DFT results

At the r²SCAN level, Mo2RuB2 (P4/mbm, no. 127) shows a maximum local moment m_max of 0.73 Bohr magnetons, a μ_0M_s of 0.27 T, an absolute spin polarisation at the Fermi level of 21 % and an energy advantage of parallel spin alignment over the best alternative arrangement of 15 meV per magnetic atom.
According to r²SCAN, K2InCr2HfSe8 (C2/m, no. 12) has a maximum local moment m_max of 2.91 Bohr magnetons, a μ_0M_s of 0.00 T, an absolute spin polarisation at the Fermi level of 0.00 % and an energy advantage of parallel spin alignment over the best alternative arrangement of -5 meV per magnetic atom.
At the r²SCAN level, Fe12B4As3 (P42/mmc, no. 131) (remark: the magnetic order is undecided) shows a maximum local moment m_max of 2.57 Bohr magnetons, a μ_0M_s of 1.64 T, an absolute spin polarisation at the Fermi level of 44 % and an energy advantage of parallel spin alignment over the best alternative arrangement of 2 meV per magnetic atom.
At the r²SCAN level, CsRe2O6 (Cmmm) shows a maximum local moment m_max of 0.36 Bohr magnetons, a μ_0M_s of 0.00 T, an absolute spin polarisation at the Fermi level of 0.00 % and an energy advantage of parallel spin alignment over the best alternative arrangement of -12 meV per magnetic atom.
According to r²SCAN, Sc2As (Ccce, no. 68) (remark: the magnetic order is undecided) has a maximum local moment m_max of 0.33 Bohr magnetons, a μ_0M_s of 0.11 T, an absolute spin polarisation at the Fermi level of 14 % and an energy advantage of parallel spin alignment over the best alternative arrangement of 1 meV per magnetic atom.
At the HSE06 level, Lu3V8PO24 (P1, no. 1) shows a maximum local moment m_max of 0.75 Bohr magnetons, a μ_0M_s of 0.00 T and an energy advantage of parallel spin alignment over the best alternative arrangement of -2.1 meV per magnetic atom.
At the r²SCAN level, U2CuAu3 (Fmmm, no. 69) shows a maximum local moment m_max of 2.33 Bohr magnetons, a μ_0M_s of 0.00 T, an absolute spin polarisation at the Fermi level of 7 % and an energy advantage of parallel spin alignment over the best alternative arrangement of -63 meV per magnetic atom.
At the r²SCAN+rVV10 level, Sr3IrO6 (R-3, no. 148) shows a maximum local moment m_max of 1.18 Bohr magnetons, a μ_0M_s of 0.00 T and an energy advantage of parallel spin alignment over the best alternative arrangement of -41 meV per magnetic atom.
According to r²SCAN, Fe4SiBi2 (I4/mcm) has a maximum local moment m_max of 2.60 Bohr magnetons, a μ_0M_s of 0.97 T, an absolute spin polarisation at the Fermi level of 54 % and an energy advantage of parallel spin alignment over the best alternative arrangement of 10.1 meV per magnetic atom.
At the r²SCAN level, Zr7VFeNi7As8 (Pm) shows a maximum local moment m_max of 2.21 Bohr magnetons, a μ_0M_s of 0.00 T, an absolute spin polarisation at the Fermi level of 0.00 % and an energy advantage of parallel spin alignment over the best alternative arrangement of -55 meV per magnetic atom.
At the r²SCAN0 level, Cs15Ca16NiI16Br32 (Cm, no. 8) (remark: the magnetic order is undecided) shows a maximum local moment m_max of 0.97 Bohr magnetons and a μ_0M_s of 0.00 T.
At the r²SCAN level, RbGd2H2S2 (R-3m, no. 166) (remark: the magnetic order is undecided) shows a maximum local moment m_max of 6.92 Bohr magnetons, a μ_0M_s of 1.17 T, an absolute spin polarisation at the Fermi level of 82 % and an energy advantage of parallel spin alignment over the best alternative arrangement of 0.0 meV per magnetic atom.